When Co4Ru3NiSi3Ge (space group Pm) is calculated with DFT (PBEsol) (remark: doubtful: the cell and its end members may not have kept one structure), the mixing enthalpy with respect to Pm Ru4Co4Si3Ge and Pm Ni4Co4Si3Ge is -1.995 meV per atom.